Simulation summary

Formula & Space group & System & Theory & Remark & Result \\
\hline
MgZnSe2 & P-4m2 & F(i) center, alloy with an ordered atomic arrangement & r2SCAN+rVV10 with HSE06 band edges + a polaron self-interaction correction & a lower state may be missing; a charge may not be stable & zero phonon line (electron capture at charge 0) 2.16 eV; relaxation energy (electron capture at charge 0) 1.21 eV; mean phonon energy (electron capture at charge 0) 19 meV; lower bound on the Huang Rhys factor (electron capture at charge 0) 63.4; classical barrier to nonradiative capture (electron capture at charge 0) 0.19 eV; emission width at 300 K (electron capture at charge 0) 0.60 eV \\
rhombohedral MoS2 & - & I(S) center, Wyckoff 3a site, 3-fold coordinated by Mo, mean neighbour distance 2.40 Å & r2SCAN+rVV10 with HSE06 band edges & this method missed its lab check on levels & zero phonon line (hole capture at charge 0) 1.02 eV; relaxation energy (hole capture at charge 0) 0.05 eV; emission width at 300 K (hole capture at charge 0) 0.12 eV \\
YAl3N4 & Cm & Au(Al) center, ordered compound, not a random alloy, Wyckoff site 2a, 4 × N at d_avg = 1.96 Å & DD-RSH-CAM & - & zero phonon line (hole capture at charge -2) 2.13 eV; relaxation energy (hole capture at charge -2) 0.76 eV; mean phonon energy (hole capture at charge -2) 55 meV; classical barrier to nonradiative capture (hole capture at charge -2) 0.62 eV; emission peak if radiative (hole capture at charge -2) 1.37 eV; emission width at 300 K (hole capture at charge -2) 0.54 eV \\
cubic diamond (C) & - & I(C) center & r2SCAN with HSE06 band edges & an unsure finite-size correction & zero phonon line (electron capture at charge +2) 3.29 eV; relaxation energy (electron capture at charge +2) 0.40 eV; mean phonon energy (electron capture at charge +2) 100 meV; lower bound on the Huang Rhys factor (electron capture at charge +2) 4.0; classical barrier to nonradiative capture (electron capture at charge +2) 5.28 eV; emission width at 300 K (electron capture at charge +2) 0.48 eV \\
MgZn3Se4 & P-43m & Na on Zn's site, an ordered alloy & DD-RSH-CAM & a lower state may be missing; a charge may not be stable; this method missed its lab check on levels & zero phonon line (electron capture at charge 0) 2.87 eV; relaxation energy (electron capture at charge 0) 0.44 eV; mean phonon energy (electron capture at charge 0) 24 meV; lower bound on the Huang Rhys factor (electron capture at charge 0) 18.1; classical barrier to nonradiative capture (electron capture at charge 0) 3.36 eV; emission peak if radiative (electron capture at charge 0) 2.43 eV \\
GaAl3P4 & P-43m & Hf(Al) center, alloy with an ordered atomic arrangement & DD-RSH-CAM & this method missed its lab check on levels & zero phonon line (hole capture at charge 0) 1.95 eV; relaxation energy (hole capture at charge 0) 0.11 eV; emission peak if radiative (hole capture at charge 0) 1.84 eV; emission width at 300 K (hole capture at charge 0) 0.18 eV \\
zinc blende ZnS & - & Pd(i) center & r2SCAN with HSE06 band edges & a lower state may be missing & zero phonon line (electron capture at charge +1) 2.45 eV; relaxation energy (electron capture at charge +1) 0.84 eV; emission width at 300 K (electron capture at charge +1) 0.50 eV \\
YAG (Y3Al5O12) & Ia-3d & Ag(Al) center, Wyckoff 16a site, 6-fold coordinated by O, mean neighbour distance 1.92 Å & HSE06 & - & zero phonon line (hole capture at charge -2) 3.58 eV; relaxation energy (hole capture at charge -2) 1.29 eV; mean phonon energy (hole capture at charge -2) 58 meV; lower bound on the Huang Rhys factor (hole capture at charge -2) 22.1; classical barrier to nonradiative capture (hole capture at charge -2) 1.02 eV; emission peak if radiative (hole capture at charge -2) 2.29 eV \\
Mg3CdTe4 & P-43m & Sc(Mg) center, alloy with an ordered atomic arrangement & HSE06 & this method missed its lab check on levels & zero phonon line (hole capture at charge 0) 2.15 eV; relaxation energy (hole capture at charge 0) 0.26 eV; mean phonon energy (hole capture at charge 0) 23 meV; lower bound on the Huang Rhys factor (hole capture at charge 0) 11.4; classical barrier to nonradiative capture (hole capture at charge 0) 3.46 eV; emission peak if radiative (hole capture at charge 0) 1.89 eV \\
Ga3AlP4 & P-43m & Cr(Ga) center, alloy with an ordered atomic arrangement & DD-RSH-CAM & this method missed its lab check on levels & zero phonon line (electron capture at charge 0) 1.56 eV; relaxation energy (electron capture at charge 0) 0.23 eV; mean phonon energy (electron capture at charge 0) 37 meV; lower bound on the Huang Rhys factor (electron capture at charge 0) 6.1; classical barrier to nonradiative capture (electron capture at charge 0) 1.97 eV; emission peak if radiative (electron capture at charge 0) 1.33 eV \\
2H-MoTe2 & - & Au(Mo) center & r2SCAN+rVV10 with HSE06 band edges & - & zero phonon line (hole capture at charge -1) 0.73 eV; relaxation energy (hole capture at charge -1) 0.04 eV; emission width at 300 K (hole capture at charge -1) 0.11 eV \\
InAl3As4 & P-43m & vanadium atom occupying an indium lattice site, alloy with an ordered atomic arrangement & DD-RSH-CAM & this method missed its lab check on levels & zero phonon line (hole capture at charge -1) 1.37 eV; relaxation energy (hole capture at charge -1) 0.22 eV; mean phonon energy (hole capture at charge -1) 30 meV; lower bound on the Huang Rhys factor (hole capture at charge -1) 7.5; classical barrier to nonradiative capture (hole capture at charge -1) 1.48 eV; emission peak if radiative (hole capture at charge -1) 1.15 eV \\
cubic Sc2O3 & - & Ru(i) center & DD-RSH-CAM & a lower state may be missing; this method missed its lab check on levels & zero phonon line (hole capture at charge +1) 4.88 eV; relaxation energy (hole capture at charge +1) 1.52 eV; mean phonon energy (hole capture at charge +1) 68 meV; lower bound on the Huang Rhys factor (hole capture at charge +1) 22.4; classical barrier to nonradiative capture (hole capture at charge +1) 1.86 eV; emission peak if radiative (hole capture at charge +1) 3.36 eV \\
MgZn7Se8 & F-43m & Pd(i) center, alloy with an ordered atomic arrangement & HSE06 & a lower state may be missing; this method missed its lab check on levels & zero phonon line (electron capture at charge +1) 1.68 eV; relaxation energy (electron capture at charge +1) 0.53 eV; emission peak if radiative (electron capture at charge +1) 1.15 eV; emission width at 300 K (electron capture at charge +1) 0.40 eV \\
As2Se3 & C2/m & H(i) center & r2SCAN+rVV10 with HSE06 band edges & a lower state may be missing; this method missed its lab check on levels & zero phonon line (electron capture at charge 0) 0.66 eV; relaxation energy (electron capture at charge 0) 0.35 eV; classical barrier to nonradiative capture (electron capture at charge 0) 0.07 eV \\
Si2CN4 & Aea2 & Ta(i) center & DD-RSH-CAM & a lower state may be missing; a charge may not be stable; this method missed its lab check on levels & zero phonon line (electron capture at charge 0) 3.68 eV; relaxation energy (electron capture at charge 0) 1.38 eV; mean phonon energy (electron capture at charge 0) 79 meV; lower bound on the Huang Rhys factor (electron capture at charge 0) 17.4; classical barrier to nonradiative capture (electron capture at charge 0) 0.95 eV; emission peak if radiative (electron capture at charge 0) 2.29 eV \\